DFT results

Task: estimate the rev-vdW-DF2 result for the reaction Ru(EtCp)(dmpd)* + O* → Ru(CH3C(CH)CHC(CH2)CH3)(EtCp)* + OH* on Ru(0001) (dmpd: 2,4-dimethylpentadienyl) (remark: this method missed its lab check; an adsorbed state has a lower form, perhaps behind a barrier).
Answer: ETS − EIS, with the reactants adsorbed separately as the initial state 1.08 eV

Task: estimate the optB88-vdW//rev-vdW-DF2 result for the reaction Mo(OH)* + H* → Mo* + H2O* on Mo(111) (remark: the same calculation in rev-vdW-DF2 missed its lab check; the saddle is only one stage's, and another may be higher; DFT didn't follow the whole path).
Answer: ETS − EIS, with the reactants adsorbed separately as the initial state 1.90 eV

Task: estimate the r2SCAN+rVV10//rev-vdW-DF2 result for the elementary step Al(CH3CH(CH2)CH3)3Cl* + Ti(CH3)Cl2* → Al(CH3CH(CH2)CH3)2Cl* + Ti(CH3CH(CH2)CH3)(CH3)Cl2* on the Al termination of Al3Ti(110) (remark: the same calculation in rev-vdW-DF2 missed its lab check; may include the slab's own magnetism).
Answer: ETS − EIS, with the reactants adsorbed separately as the initial state 1.06 eV

Task: estimate the RPBE//rev-vdW-DF2 result for the reaction Ir(CH2CHCH2)2* + O* → Ir(CH2CHCH2)(CH2CHCH)* + OH* on the Ir(211) surface.
Answer: ETS − EIS, with the reactants adsorbed separately as the initial state 1.59 eV

Q: What does optB88-vdW//rev-vdW-DF2 give for the reaction TiCpCl3* + H* → TiCpCl2* + HCl* on Al-terminated γ-TiAl(110) (remark: the same calculation in rev-vdW-DF2 missed its lab check; probably too high; only an estimate, as no saddle converged; the top lies below the separated reactants or products)?
A: The ETS − EIS, with the reactants adsorbed separately as the initial state is 0.92 eV.

Q: What does RPBE//rev-vdW-DF2 give for the reaction Rh(acac)(CO)2* + H* → Rh(CO)2* + Hacac* on Rh(111) precovered with 10.2 H per nm² (1.57 nm² cell, Hacac: acetylacetone (enol), acac: acetylacetonate) (remark: the barrier may be too low, as DFT didn't follow the whole path; DFT didn't follow the whole path)?
A: The ETS − EIS, with the reactants adsorbed separately as the initial state is 1.80 eV.

Task: estimate the r2SCAN+rVV10//rev-vdW-DF2 result for the surface reaction Nb(CH3)3Cl2* + H* → Nb(CH3)2Cl2* + CH4* on the Si-terminated NbSi2(10-12) surface (remark: the same calculation in rev-vdW-DF2 missed its lab check).
Answer: ETS − EIS, with the reactants adsorbed separately as the initial state 0.99 eV

Q: What does optB88-vdW//rev-vdW-DF2 give for the reaction SiF* + H* → HF* + Si* on Si-terminated C49-TiSi2(021) (axes a < c < b) (remark: the same calculation in rev-vdW-DF2 missed its lab check)?
A: The ETS − EIS, with the reactants adsorbed separately as the initial state is 2.18 eV.

Q: What does RPBE//rev-vdW-DF2 give for the reaction CH3OH* + Cl* → CH3O* + HCl* on the Co(0001) surface?
A: The ETS − EIS, with the reactants adsorbed separately as the initial state is 1.30 eV.

Q: What does optB88-vdW//rev-vdW-DF2 give for RuH_ads + H_ads -> Ru_ads + H2_ads on RuAl(100) (Al-terminated) (remark: the same calculation in rev-vdW-DF2 missed its lab check; the saddle is only one stage's, and another may be higher; DFT didn't follow the whole path; the top lies below the separated reactants or products)?
A: The ETS − EIS, with the reactants adsorbed separately as the initial state is 0.12 eV.

Q: What does r2SCAN+rVV10//rev-vdW-DF2 give for the reaction Mo(Cp)* + H* → Mo* + CpH* on Si-terminated Mo3Si(110) (remark: the same calculation in rev-vdW-DF2 missed its lab check; a lower minimum lies just before the saddle; only an estimate, as no saddle converged)?
A: The ETS − EIS, with the reactants adsorbed separately as the initial state is 2.96 eV.

Task: estimate the r2SCAN+rVV10//rev-vdW-DF2 result for the surface reaction Al(N(CH3)2)3(ads) + TaCl5(ads) → Al(N(CH3)2)3Cl(ads) + TaCl4(ads) on Al-terminated Al3Ta(110) (remark: the same calculation in rev-vdW-DF2 missed its lab check).
Answer: ETS − EIS, with the reactants adsorbed separately as the initial state 1.30 eV

Task: estimate the optB88-vdW//rev-vdW-DF2 result for the elementary step SiI* + H* → HI* + Si* on Mo5Si3(110) with Si termination (remark: the same calculation in rev-vdW-DF2 missed its lab check).
Answer: ETS − EIS, with the reactants adsorbed separately as the initial state 1.85 eV